monoclinic Sc8AlInN10 in P2/m, biaxially strained by +3% in the (001) plane
functional: DFT-PBE
theoretical Eg (direct): 0.326 eV

monoclinic Ni4AuAgSn4 in Pm
functional: SevenNet-l3i5 (machine-learned potential)
lowest q = 0 optical phonon frequency ν_opt (minus sign if imaginary): 35.66 1/cm

Zn4Ta2O9 in P-3c1, +3% biaxial strain in the (10-10) plane
functional: DFT (r2SCAN)
theoretical band gap: 3.72 eV

rhombohedral EuSrSeTe in R3m, -1.5% strain applied along the [0001] axis
functional: DFT-PBE
average volume per atom: 32.8 Å³ per atom

orthorhombic GeC in Pmma
functional: DFT (r2SCAN)
a-axis length: 3.158 Å
unit-cell parameter b: 3.246 Å
lattice parameter c: 9.559 Å
crystal density: 5.737 g cm⁻³
average nearest-neighbor distance ⟨dNN⟩: 1.923 Å

tetragonal InGaN2 in P4/mmm
functional: DFT-PBE
remark: doubtful
electronic density of states near the Fermi level (within about 0.2 eV): 0.099 states/eV per atom

tetragonal TiSiO4 in I-4, biaxially strained by +1% in the (110) plane
functional: DFT-PBE
average volume per atom: 21.0 Å³ per atom

orthorhombic Sm2S3 in Pnma
functional: DFT (r2SCAN)
net spin moment: 2.00 μB/atom

β-quartz SiO2, +4.5% strain applied along the [1-100] axis
functional: DFT-PBEsol
theoretical band gap: 5.33 eV
measured: unstrained SiO2 (amorphous): band gap = 9.3 eV (photoconductivity)

trigonal Mn3Ag2Cu in P3m1
functional: DFT-PBE
remark: doubtful
formation energy from the elements: 0.30 eV per atom

Mn2Fe2CoNi3 in P4mm, +3% biaxial strain in the (001) plane
functional: MEAM (force field)
average volume per atom: 11.8 Å³ per atom

trigonal NbTi2W3N6 in P3m1, P = 7.5 GPa
functional: DFT-PBE
theoretical band gap: 0.00 eV

SnSiGe2 in R3m, -0.8% uniaxial strain along [0001]
functional: revTPSS
electronic density of states near the Fermi level (within about 0.2 eV): 0.046 states/eV per atom
ΔE vs. the undeformed cell: 0.590 meV atom⁻¹
axial stress under uniaxial loading (tensile positive): -0.965 GPa

rhombohedral ZnZrI6 in R3, [11-20], [1-100] shear strain component = +1.5%
functional: PBE+D3(BJ)
effective mass of electrons: 0.63 m_e

antifluorite K2Se in Fm-3m, +1.5% biaxial strain in the (001) plane
functional: DFT-PBEsol
remark: without LO-TO splitting
highest Γ-point phonon frequency: 121 1/cm

orthorhombic MnFePtNi in Pmmm, biaxially strained by -1.6% in the (001) plane
functional: MACE-MPA-0 (machine-learned potential)
average volume per atom: 12.9 Å³ per atom